Calculations on the V₂NiSi₂ (001) surface (space group C2/m) (d_slab = 22.8 Å) with DFT-r2SCAN yield a vacuum work function of 4.33 eV.
Calculations on Mn(Zn) in Cu₆ZnO₈ (space group Fm-3m) (substitution level 1/4) with r2SCAN+rVV10 yield a spin polarisation of the electronic states near the Fermi level of 0.68 % and a maximum atom-resolved spin moment of 3.869 μ_B.
Calculations on Mo substituting for W in Co2WSi2 (space group I4/mmm) (1 in 5) with PET-OMat-S (machine-learned potential) yield a ΔE_sub of -0.53 eV.
With DFT-r2SCAN, we obtain for v(Nb)⁰ in NbWO₄ (space group I4₁md) (relative to the pure elements, supercell of 36 atoms) a ΔEf of 3.57 eV.
With vdW-DF3-opt1, we obtain for Ti substituting for In in L12 Pt3In (space group Pm-3m) (1 in 8) a N(E) within ~0.4 eV of EF of 0.654 states/eV per atom.
With DFT-PBEsol, we obtain for P(C) in TaMoCN (space group P-3m1) (substitution level 1/8) a ΔE_sub of 0.25 eV.
With DFT-PBEsol, we obtain for the Si (010) surface (space group P2₁/m) (11.5 Å film with H-terminated surfaces) a surface energy γ relative to the bulk crystal and gas-phase H₂ of 0.133 J/m².
Calculations on ordered Ba₀.₅Ca₀.₅As (space group P-6m2) with DFT-r2SCAN yield a length of lattice vector a of 4.771 Å, a unit-cell edge length c of 6.406 Å, a density ρ of 4.304 g/cm^3, an average distance from each atom to its closest neighbor of 2.861 Å and a min. internuclear distance of 2.523 Å.
Calculations on v(Mn)⁰ in CsMnBr₃ (space group P6₃/mmc) (cell size N_atoms = 30) with WC (remark: not the ground state) yield a total magnetization of the cell of 23 μ_B and a maximum atom-resolved spin moment of 4.465 μ_B.
With optB88-vdW, we obtain for Au substituting for Cu (site 4 of 4) in Mo3Cu4Al4 (space group Cm) (1 in 12) a N(E) within ~0.4 eV of EF of 0.539 states/eV per atom.
Calculations on v(Cd)⁰ (site 5 of 6) in MgCd₃S₃Te (space group Cm) (cell size N_atoms = 32) with DFT-r2SCAN yield an average outward displacement of the defect's nearest neighbors of -0.091 Å and a maximum host-atom displacement Δr_max of 0.314 Å.
Calculations on ZrSn3Se8 (space group P2/m) with DFT (LDA) yield a N(E) within ~0.4 eV of EF of 0.301 states/eV per atom.
Calculations on Oᵢ⁰ in Ba₆Bi₃O₂ (space group I4/mmm) (cell size N_atoms = 33) with DFT-HSE06 yield a N(E) within ~0.4 eV of EF of 0.556 states/eV per atom.
Calculations on the ordered AlP₀.₄Sb₀.₆ (11-20) surface (space group R3m) (d_slab = 6.2 Å) with DFT (LDA) yield an electron affinity χ of 5.10 eV.
Calculations on Au₂Sn₃ (space group P6₃/mmc) with DFT-PBEsol yield a bulk elastic modulus of 82 GPa.
Calculations on a 2D sheet of TaPdTe₂ (space group P2₁/c) (N = 2 layers) with DFT (LDA) yield a vacuum work function of 4.58 eV.
With DFT-PBEsol, we obtain for Sr2RhGa (space group R3m) a formation energy of -0.46 eV/atom.
With MACE-MPA-0+D3(BJ) (machine-learned potential), we obtain for GaSiO₃ (space group P-31m) (remark: without LO-TO splitting) a highest optical phonon frequency at Γ of 774 cm^-1.
With HSEsol, we obtain for the RbScHgBr₆ (11-20) surface (space group P312) (d_slab = 3.5 Å) an E_vac − E_VBM of 7.63 eV.
Calculations on ZrNbSi (space group Pnma) with PET-OMAD-S (machine-learned potential) yield a formation energy of -0.82 eV/atom.
With DFT-PBEsol, we obtain for Rh(Co) in TaIrCo₄ (space group F-43m) (substitution level 1/16) a length of lattice vector a of 6.617 Å, an average bond length at the dopant site (6 nearest neighbors) of 2.399 Å and a ΔV/V (per-atom volumes) of 1.483 %.
With vdW-DF-C09, we obtain for Mg₆GaO₈ (space group Fm-3m) a N(E) within ~0.4 eV of EF of 0.540 states/eV per atom.
Calculations on CsPdO₆I (space group P312) with DFT-HSE06 yield a mean atomic volume of 17.5 Å^3/atom.
With DFT-PBEsol, we obtain for ordered Zr₀.₅Ti₀.₅Ag₄ (space group C2/m) (remark: doubtful: it relaxed to a cell whose proportions differ from the given one's by over 8%) a mean atomic volume of 17.0 Å^3/atom.
Calculations on the K₂HOBr (100) surface (space group P2₁/m) (d_slab = 12.6 Å) with DFT-r2SCAN yield an E_vac − E_VBM of 4.68 eV.
With DFT-r2SCAN, we obtain for a (101) film of LaY2Sc2 (about 12 Å thick (on the ordered crystal's own axes), with Hf for the outermost Sc) a N(E) within ~0.2 eV of EF of 1.454 states/eV per atom.
Calculations on v(B)⁰ in SrRh₂B₂N (space group I4/mmm) (relative to the pure elements, supercell of 30 atoms) with DFT-PBEsol yield a ΔEf of 4.29 eV.
Calculations on Siᵢ⁰ in Zr₃TiWSi₃ (space group P-6c2) (cell size N_atoms = 32) with DFT-HSE06 yield a N(E) within ~0.4 eV of EF of 0.366 states/eV per atom.
With PET-OMat-S (machine-learned potential), we obtain for Ni₂AgIn₂ (space group P3m1) a bulk elastic modulus of 95 GPa.
Calculations on the (10-10) surface of NbW2 (space group P-3m1) (15.6 Å film) with DFT-PBEsol yield a surface energy of 3.65 J/m².
Calculations on a slab model of the (010) surface of CdNiF₄ (~10 Å thick ({110} of the parent tetragonal lattice), outermost F replaced by Cl) with DFT-PBEsol yield a calculated bandgap energy of 0.26 eV.
With DFT-r2SCAN, we obtain for the Li₂CaGe (110) surface (space group Fm-3m) (d_slab = 13.9 Å) (remark: doubtful) a vacuum work function of 2.83 eV.